DFT results

At the r2SCAN on r2SCAN+rVV10 geometries level, the reaction Si-N + H2O → Si-OH + H-N of one molecule with one Si-N bond in silicon-rich hydrogenated amorphous silicon nitride (SiN:H) with 13% H (modelled as Si52N56H16) (at one 1.78 Å bond picked for a low transition state, with the attacked Si bonded to 3 N and 1 Si, and the leaving N to 3 Si at angles of 103° and 113° to the bond) (remark: the same calculation in r2SCAN+rVV10 missed its lab check on reaction energies; the glass is a bond-switching model) shows a reaction energy (from the free gas and the empty glass, negative if favourable) of -0.75 eV. According to r²SCAN, an O atom (bonded to 1 In, 2 Ga and 1 Zn; 2.59 Å from the defect) at interstitial H (charge -1; as a hydroxyl; nearest metals Ga at 2.4 Å, Ga at 2.5 Å, Ga at 2.7 Å, In at 2.8 Å and Ga at 2.9 Å) in amorphous-phase InGaZnO₄ (remark: not checked against measurements; a learned potential made the glass; it may ionize in a larger cell; metals trap two of the electrons, and in HSE06 such forms are almost never as stable as charge +1; without the cell's charged background, about 0.2 eV higher per unit of positive charge; with the core hole its sign may differ) has an initial-state O 1s binding-energy shift (relative to its element's mean in the defect-free film) of -0.12 eV and an initial-state O 1s binding-energy shift (relative to the same atom without the defect) of -0.02 eV. According to HSE06-D3(BJ)//r2SCAN+rVV10, the reaction O-H* + SiMe2(tBu)(NMe2) → O-SiMe2(tBu)* + HNMe2 (SiMe2(tBu)(NMe2) = (tert-butyl)(dimethylamino)dimethylsilane) on a-Al₂O₃ with a surface OH coverage of 7.2 per nm² (slab cell with a surface area of 1.11 nm²) (remark: not checked against measurements; one patch of a glass that a learned potential made; the slab has a lower form) has a reaction energy (from the separated reactants to the adsorbed products) of -1.54 eV, a reaction energy (from the separated reactants to the separated products) of -1.11 eV and a desorption energy of the gaseous product of 0.43 eV. According to r2SCAN+rVV10//rev-vdW-DF2, the reaction 3 Mo(C6H6)2(g) + SiH3N(CH3)2(g) → Mo3Si(s) + 6 C6H6(g) + CH3NCH2(g) + 2 H2(g) (remark: this method missed its lab check, putting depositions too far uphill) has an electronic reaction energy of -4.35 eV, a reaction free energy with each gas at 1 bar (200 °C) of -8.02 eV, a reaction free energy with each gas at 1 bar (300 °C) of -8.73 eV and a reaction free energy with each gas at 1 bar (400 °C) of -9.45 eV. According to B2GP-PLYP-D3(BJ)//ωB97X-D3(BJ), the gas-phase dissociation GeH3(OMe) → GeH2(OMe) + H (remark: not checked against measurements) has a bond dissociation energy at 0 K of 3.45 eV. According to HSE06 on r2SCAN+rVV10 geometries, the 180° wall between polar domains on the (21-30) plane of wurtzite AlN (IDB* with kinks 2.5 u.c. apart, migration step = shift of the existing kinks, +1% biaxial strain ⊥ c) (remark: not checked against measurements) has a wall energy of 268.8 mJ/m² and a barrier for the whole wall to move one step of 178.4 mJ/m². According to r2SCAN+rVV10, the reaction [C11H19O2]* + Ru(EtCp)2 → EtCp* + [C11H19O2]Ru(EtCp) (Ru(EtCp)2 = bis(ethylcyclopentadienyl)ruthenium) at a full inhibitor layer of 2,2,6,6-tetramethyl-3,5-heptanedione (enol) (bound by Hthd + OH* → C11H19O2* + H2O; 1.4 per nm²) on a-SiO₂ with a surface OH coverage of 4.1 per nm² (slab cell with a surface area of 1.45 nm²) (remark: not checked against measurements; a structure isn't fully relaxed; from a constrained structure, not a true saddle; one patch of a glass that a learned potential made; the reference layer relaxed to a lower form; the slab has a lower form) has a transition-state energy (relative to the separated reactants) of 7.36 eV and an activation barrier (from the adsorbed state) of 8.22 eV. At the ωB97M-V//r2SCAN+rVV10 with a CCSD(T) cluster correction level, the reaction H* + H* → H2(g) (recombinative desorption) at the two atoms of one dimer (Si-H and Si-H) on H-covered Si0.5Ge0.5(001)-2×1, strained to the lattice of Si (−2.0%) (2.36 nm² cell) (remark: not checked against measurements; one random arrangement of the alloy) shows a reaction energy (to the separated products) of 2.23 eV, a reaction energy (to the adsorbed products, before desorption) of 2.18 eV and a desorption energy of the gaseous product of 0.06 eV. At the transition-state theory on HSE06-D3(BJ)//r2SCAN+rVV10 level, the reaction Si-H* + Ru(cymene)(chd) → Si-Ru(chd)(cymene·H)* (Ru(cymene)(chd) = (1,3-cyclohexadiene)(p-cymene)ruthenium) on H-passivated Si(100)-2×1 with each dimer atom bonded to one H (1.18 nm² supercell, gas pressure 10 Pa) (remark: r2SCAN+rVV10 missed its lab check on sticking probabilities; a higher saddle may lie on the way; a lower path may exist; crowded by its periodic images; the product can fall back, so it assumes a further step that takes 1 s; the product is barely a minimum; with estimated vibrations) shows a log10 of the net rate per site in s⁻¹, ignoring competing reactions (150 °C) of -15.7, a log10 of the net rate per site in s⁻¹, ignoring competing reactions (250 °C) of -15.5, a log10 of the net rate per site in s⁻¹, ignoring competing reactions (350 °C) of -15.3 and a log10 of the net rate per site in s⁻¹, ignoring competing reactions (450 °C) of -15.2. At the optB88-vdW//r2SCAN+rVV10 level, the reaction [C4H9S]* + HfCp(NMe2)3 → NMe2* + [C4H9S]Hf(C5H5)(NMe2)2 (HfCp(NMe2)3 = (cyclopentadienyl)tris(dimethylamido)hafnium) at a full inhibitor layer of butanethiol (bound by BuSH → C4H9S* + ½ H2; 6.1 per nm²), less one molecule per cell, on bare Cu(111) (1.48 nm² cell) (remark: not checked against measurements; a surface atom is drawn up, over an unknown barrier; an inhibitor lifts off the surface, over an unknown barrier; from a constrained structure, not a true saddle) shows a transition-state energy (relative to the separated reactants) of 1.97 eV and an activation barrier (from the adsorbed state) of 2.98 eV. According to r2SCAN+rVV10, a short-circuited Al(111)/wurtzite Al₀.₆₇Sc₀.₃₃N(0001)/Al(111) capacitor (8 cation planes thick, ordered alloy with zigzag chains of the rarer cation, fcc Al strained to fit the film, abrupt single-domain model, with 2/3 N added for each outermost cation at its top interface, polarized away from the top interface, planes counted from the interface that the polarization points away from) (remark: not checked against measurements; an electrode reconstructed) has a density of states at the Fermi level in cation plane 7 of 0.0063 per eV per cation and a density of states at the Fermi level in cation plane 8 of 0.045 per eV per cation. According to r²SCAN, an O atom (neighbours Ga at 1.85 Å (which has 4 O), Zn at 1.96 Å (4 O), Zn at 2.06 Å (4 O), In at 2.27 Å (6 O); 2.86 Å from the defect) at an O vacancy (charge +2; the missing O was bonded to 1 In, 1 Ga and 2 Zn; nearest metals Zn at 2.4 Å, In at 2.4 Å, Zn at 2.6 Å, Ga at 2.8 Å and Ga at 3.6 Å) in amorphous oxide with a metal composition of In:Ga:Zn = 1:1:2 (remark: such values missed their lab check; a learned potential made the glass; includes a lasting rearrangement of the glass) has a quadrupole coupling C_Q of ¹⁷O of -2.27 MHz and a field-gradient asymmetry η of 0.69. At the r²SCAN level, an Y–H defect pair (Y(Hf)–Hᵢ) in monoclinic hafnium(IV) oxide (P2₁/c) (charge 0, C1 symmetry, atom: the defect's H, with 1 O, 1 Hf and 1 Y as neighbours) shows a single-atom (Einstein) wavenumber (stiffest axis, with all other atoms held) of 3422 cm-1, a single-atom (Einstein) wavenumber (middle axis, with all other atoms held) of 869 cm-1 and a single-atom (Einstein) wavenumber (softest axis, with all other atoms held) of 736 cm-1. According to harmonic transition-state theory on RPBE//rev-vdW-DF2, *CH₂C → *CHC + *H on the Al/Ir-terminated IrAl(110) facet has a log10 of the forward rate constant in s⁻¹ (200 °C) of 2.6, a log10 of the forward rate constant in s⁻¹ (300 °C) of 4.5, a log10 of the forward rate constant in s⁻¹ (400 °C) of 5.8 and a log10 of the backward rate constant in s⁻¹ (300 °C, per site at unit coverages) of 3.9. According to RPBE, (10-15)[1-210] symmetric tilt grain boundary in hcp Zr (remark: not checked against measurements; the work of separation may be too high; may not be converged; may depend on the cell's size) has a work of separation of 2.53 J/m². At the r2SCAN ΔSCF level, a Ga atom (neighbours O at 1.81 and 1.89 Å; H at 1.58 and 1.62 Å; nearest metal Ga at 3.03 Å; 1.58 Å from the defect) at an O vacancy holding two H (charge 0; as two H on metals; the missing O was bonded to 2 In, 1 Ga and 1 Zn; nearest metals In at 1.8 Å, Ga at 2.1 Å, Zn at 2.4 Å, In at 2.4 Å and In at 3.4 Å) in amorphous oxide with a metal composition of In:Ga:Zn = 2:3:1 (remark: not checked against measurements; a learned potential made the glass) shows a core-level Ga 2p binding-energy shift (relative to its element's mean in the defect-free film) of -0.11 eV. At the PBE0-D3(BJ)//ωB97X-D3(BJ) level, the formation of the CH₃CO⁺/O⁻ ion pair in electron collisions with free OAc molecules (parent molecule: the neutral radical of the acetato ligand) (remark: not checked against measurements) shows a thermochemical threshold energy at 0 K of 10.18 eV. At the ωB97M-V without VV10//ωB97X-D3(BJ) level, gaseous GaH (name: gallium monohydride) shows a dipole moment of 0.55 D. According to r2SCAN+rVV10, OH-terminated β-Ga₂O₃(010) (5.8 terminal and 5.8 bridging groups per nm²) after exchange of 11.6 OH groups per nm² for fluorine (A = 1.37 nm² per surface cell) (remark: a rebuilt layer, which a real surface needn't reach) has a number of broken back bonds in the cell of 4. According to r²SCAN, a Ga atom (bonded to 4 O; to 5 O without the defect; 1.97 Å from the defect) at an O vacancy (charge +2; the missing O was bonded to 2 In, 1 Ga and 1 Zn; nearest metals Zn at 1.9 Å, Ga at 2.0 Å, In at 2.4 Å, In at 2.6 Å and Ga at 3.3 Å) in amorphous oxide with a metal composition of In:Ga:Zn = 2:1:2 (remark: not checked against measurements; a learned potential made the glass; without the cell's charged background, about 0.2 eV higher per unit of positive charge; with the core hole its sign may differ) has an initial-state Ga 1s binding-energy shift (relative to its element's mean in the defect-free film) of 0.17 eV and an initial-state Ga 1s binding-energy shift (relative to the same atom without the defect) of 0.51 eV. According to r²SCAN, Ni on the Te site in paratellurite (tellurium(IV) oxide) (remark: this charge state isn't settled) has a distance from the Ni atom to its nearest neighbour, O (charge +3) of 1.87 Å, a displacement of the Ni atom from the lattice site (charge +3) of 1.13 Å, a distance from the Ni atom to its nearest neighbour, O (charge -1) of 1.83 Å, a displacement of the Ni atom from the lattice site (charge -1) of 0.46 Å, a distance from the Ni atom to its nearest neighbour, O (charge -2) of 1.91 Å and a displacement of the Ni atom from the lattice site (charge -2) of 0.31 Å. At the r²SCAN level, a vacancy of O next to a vacancy of Zr in monoclinic ZrO2 (P21/c) (charge -2, on the O site with 3 Zr at 2.05 to 2.16 Å) shows a Bader charge of O (one atom 3.1 Å from the defect's centre, the lower in value of 2 sorts there) of -1.40 e, a Bader charge of O (one atom 3.1 Å from the defect's centre, the higher in value of 2 sorts there) of -1.32 e, a Bader charge of Zr (one atom 3.2 Å from the defect's centre) of 2.62 e, a Bader charge of O (one atom 3.2 Å from the defect's centre) of -1.32 e, a Bader charge of O (one atom 3.3 Å from the defect's centre, the lower in value of 2 sorts there) of -1.37 e and a Bader charge of O (one atom 3.3 Å from the defect's centre, the higher in value of 2 sorts there) of -1.30 e. At the r²SCAN level, an O atom (bonded to 2 In and 1 Ga; 3.25 Å from the defect) at interstitial H (charge +1; as a hydroxyl; nearest metals Ga at 2.4 Å, Ga at 2.6 Å, In at 2.7 Å, Ga at 2.9 Å and Ga at 3.6 Å) in amorphous InGaO_x (In/Ga = 1/5) (remark: not checked against measurements; a learned potential made the glass; without the cell's charged background, about 0.2 eV higher per unit of positive charge; with the core hole its sign may differ) shows an initial-state O 1s binding-energy shift (relative to its element's mean in the defect-free film) of -0.21 eV and an initial-state O 1s binding-energy shift (relative to the same atom without the defect) of 0.08 eV. At the r2SCAN+rVV10 level, NH3 adsorbed on fluorinated bixbyite In2O3(111), with 3.4 bridging F per nm² (coverage 0.56 per nm², intact) shows a net Bader charge on the adsorbate of 0.13 e and a vacuum level shift on adsorption of -0.43 eV. According to ωB97M-V/SMD//B3LYP-D4, the third transition state in the aqueous cleavage of the Si-O bond of SiF3-OSi(OH)3 (a cluster model of SiO2) by water (helped by NH4⁺) (3 further explicit waters, etchant at 1 mol/L, associative path; at this point: H transfer) has a Si-O Wiberg bond order (bond to the leaving group) of 0.44, an intrinsic atomic orbital charge on the central Si of 2.03 e and an intrinsic atomic orbital charge on the leaving O of -0.90 e. According to r2SCAN+rVV10, a short-circuited Al(110)/wurtzite AlN(0001)/Al(110) capacitor (tFE = 8 cation layers, Al (FCC) strained to match the FE, single domain, abrupt metal/FE interfaces) (remark: not checked against measurements) has an out-of-plane polarization in the film's middle as a share of the bulk's of 100 %. According to r²SCAN, the 24 Zn atoms in amorphous oxide with a metal composition of In:Ga:Zn = 3:1:2 (defect-free, melt-quenched sample 6) (remark: such values missed their lab check; a learned potential made the glass) has a mean size of the quadrupole coupling C_Q of ⁶⁷Zn (over all) of 18.0 MHz, a mean size of the quadrupole coupling C_Q of ⁶⁷Zn (over the 15 bonded to 4 O) of 20.7 MHz and a mean size of the quadrupole coupling C_Q of ⁶⁷Zn (over the 7 bonded to 5 O) of 13.5 MHz. According to r²SCAN, a Zn atom (bonded to 4 O; 3.96 Å from the defect) at an O vacancy holding one H (charge +1; as H on metal; the missing O was bonded to 3 Ga and 1 Zn; nearest metals Ga at 1.8 Å, Ga at 2.2 Å, Ga at 2.3 Å, Zn at 2.3 Å and Ga at 2.9 Å) in amorphous oxide with a metal composition of In:Ga:Zn = 1:3:2 (remark: not checked against measurements; a learned potential made the glass; without the cell's charged background, about 0.2 eV higher per unit of positive charge; with the core hole its sign may differ) has an initial-state Zn 1s binding-energy shift (relative to its element's mean in the defect-free film) of 0.26 eV and an initial-state Zn 1s binding-energy shift (relative to the same atom without the defect) of 0.10 eV. At the B2GP-PLYP-D3(BJ)//ωB97X-D3(BJ) level, the gas-phase dissociation W(vinyl)Cl5 → W(vinyl)Cl4 + Cl (remark: not checked against measurements) shows a bond dissociation energy at 0 K of 2.05 eV. At the optB86b-vdW level, a 5-layer stack of MoS2 in AbA CaC BcB CbC BaB stacking (sites lettered from the bottom, anions in capitals) (remark: not checked against measurements) shows a spacing between the facing atomic planes of layers 1 and 2 (from the bottom) of 3.036 Å, a spacing between the facing atomic planes of layers 2 and 3 (from the bottom) of 3.035 Å, a spacing between the facing atomic planes of layers 3 and 4 (from the bottom) of 3.059 Å and a spacing between the facing atomic planes of layers 4 and 5 (from the bottom) of 3.037 Å. At the optB88-vdW//rev-vdW-DF2 level, CCHCH₂CH(O)CHC* → CCHCH(O)CH₂CC* + H* on W(110) (remark: not checked against measurements) shows a reaction energy (each species adsorbed separately) of -0.87 eV. According to r2SCAN-D4//ωB97X-D3(BJ), Ni(CH₂CHCH₂)₂ + Zn(C₂H₅)₂ → Ni(CH₂CHCH₂)(C₂H₅) + Zn(CH₂CHCH₂)(C₂H₅) (gas-phase ligand exchange) (remark: not checked against measurements; the saddle lies below the separated products) has an activation enthalpy at 298 K (from separated reactants, singlet path) of -9.4 kJ/mol.